titanium diboride (P6/mmm), AlB2 prototype, fully relaxed shear in the (0001)[2-1-10] slip system by r²SCAN -> smallest titanium–boron separation at maximum stress between atoms that were neighbours at zero strain 2.23 Å, maximum Ti–B bond length at peak stress (bonds as defined in the unstrained crystal) 2.78 Å, min. B-B distance at max. stress (neighbors defined at zero strain) 1.74 Å, max. B-B interatomic distance at max. stress (zero-strain neighbor list) 1.75 Å